Simulation summary

* rhombohedral antimony(III) selenide (R3̄m): SevenNet-l3i5+D3(BJ) (machine-learned potential) single-crystal elastic constant C44 31.30 GPa
* ZnSiN2 (P-6m2): LDA single-crystal elastic constant C44 9.45 GPa
* Sr₂ZrSnO₆ (P4/m): MACE-MPA-0+D3(BJ) (machine-learned potential) single-crystal elastic constant C44 83.63 GPa
* ZrSe₂ (zirconium(IV) selenide) (P3̄m1): PBE+D3(BJ) single-crystal elastic constant C44 15.19 GPa, Poisson's ratio (Hill) 0.201
* Ge (germanium) (I4/mmm): GGA-PBEsol (remark: doubtful) single-crystal elastic constant C44 38.72 GPa, Poisson's ratio (Hill) 0.254, theoretical Vickers hardness (Hv, empirical model) 5.495 GPa, isotropic aggregate VP 4.704 km s⁻¹, polycrystalline transverse sound velocity 2.702 km s⁻¹, Debye temperature from elastic constants 308.9 K [measured: Ge (Fd-3m): Poisson's ratio 0.27 (298 K), microindentation hardness 800 kgf/mm² (single crystal), longitudinal speed of sound 5400 m/s, transverse speed of sound 3.26 km/s, Debye temperature 375 K (0 K, from elastic constants)]
* CuAl₅ (R3̄c): EAM (force field) single-crystal elastic constant C44 27.39 GPa
* HgS (mercuric sulfide) (P6₃mc), P63mc starting geometry (form 2): PET-OMat-S (machine-learned potential) single-crystal elastic constant C44 14.28 GPa, total energy with respect to the P63mc structure (form 1) 0.06 meV/atom, Poisson's ratio (Hill) 0.344, isotropic aggregate VP 3.125 km s⁻¹, polycrystalline transverse sound velocity 1.523 km s⁻¹, Debye temperature from elastic constants 169.8 K [measured: HgS (cinnabar, P3121): longitudinal speed of sound 2.4 km/s, transverse speed of sound 1.27 km/s; HgS (phase not stated): Debye temperature 152 K (calorimetric, extrapolated to 0 K)]
* ordered PbS₀.₅Se₀.₅ (R3̄m), constrained to the Sn₂SSe lattice: GGA-PBEsol single-crystal elastic constant C44 66.98 GPa, Poisson's ratio (Hill) 0.303, isotropic aggregate VP 3.806 km s⁻¹, polycrystalline transverse sound velocity 2.022 km s⁻¹, Debye temperature from elastic constants 230.2 K